Q: What does ωB97X-D3(BJ) give for the reactant complex of the gas-phase ligand exchange RuF5 + GeH4 → RuHF4 + GeH3F (quartet)?
A: The Ru-F distance (bond that the reaction breaks) is 1.85 Å, the Ru-F Mayer bond order (bond that the reaction breaks) is 0.80, the Ge-H distance (bond that the reaction breaks) is 1.62 Å, the Ge-H Mayer bond order (bond that the reaction breaks) is 0.55, the Ru-H distance (bond that the reaction forms) is 1.82 Å and the Ru-H Mayer bond order (bond that the reaction forms) is 0.38.